Compound, Case, Theory, Remark, "Log10 of the net rate per site in s⁻¹, ignoring competing reactions (150 °C)", "Log10 of the net rate per site in s⁻¹, ignoring competing reactions (250 °C)", "Log10 of the net rate per site in s⁻¹, ignoring competing reactions (350 °C)"
"SiOCH, modeled as methylated amorphous SiO₂ with 2.8 Si-CH₃ and 1.4 OH per nm²", "reaction O-H* + RuCp2 → O-Ru(C5H5)* + CpH (RuCp2 = bis(cyclopentadienyl)ruthenium) at a full inhibitor layer of (dimethylamino)trimethylsilane (bound by SiMe3(NMe2) + H* → SiC3H9* + C2H7N; 0.7 per nm²), supercell area 1.45 nm², p_gas = 10 Pa", transition-state theory on HSE06-D3(BJ)//r2SCAN+rVV10, not checked against measurements; one patch of a glass that a learned potential made; the slab may have a lower form; with estimated vibrations, -25.9, -20.2, -16.7
non-crystalline Si₃N₄ with 4.3 surface NH₂ and 4.3 surface NH per square nanometer, "reaction Mo(CO)6 → Mo(CO)5* + CO at a full inhibitor layer of trichloro(propyl)silane (bound by Si(nPr)Cl3 + H* → SiC3H7Cl2* + HCl; 2.6 per nm²), less one molecule per cell,, supercell area 1.16 nm², p_gas = 10 Pa", transition-state theory on rev-vdW-DF2//r2SCAN+rVV10, not checked against measurements; its edge-sharing tetrahedra may be unusually reactive; one patch of a glass that a learned potential made; the slab has a lower form; with estimated vibrations, -19.9, -16.2, -13.6